Crystal & Space group & System & Functional & Remark & Substitution energy E_sub [eV] \\
\hline
NiCuAl₂ & P2/m, #10 & Si_Al defect (next to 6 Al, 2 Cu and 4 Ni), 1/16 substitution & DFT-r2SCAN & doubtful: it includes the strain energy of another functional's geometry & 0.30 \\
TiAs & P6₃/mmc, #194 & P_As defect (site 2 of 2), 1/16 substitution & DFT-PBE & - & -0.33 \\
PdZnAl₄ & I222, #23 & Mg_Zn defect, -1.2% biaxial strain in the (100) plane, 1/4 doping & DFT-PBE & - & 0.77 \\
Al₃PAs₂ & Cm, #8 & Mg_Al defect (site 2 of 6), 1/18 substitution & DFT-PBE & - & 0.91 \\